DFT-HSE06 gives a pair made of a substitutional In impurity at the Hf site and a substitutional Ta impurity at the Hf site in monoclinic HfO$_{2}$ (charge -1, spin 1/2, about C1 symmetry, nucleus: Hf with 7 O at 2.05 to 2.25 Å, 3.43 Å from the atom with the most spin) (remark: hardly checked against measurements for such a metal; the isotropic part lacks core polarization) an isotropic ¹⁷⁷Hf hyperfine coupling a of 7.34 MHz and an axial ¹⁷⁷Hf hyperfine coupling b (A∥ = a + 2b) of 0.25 MHz.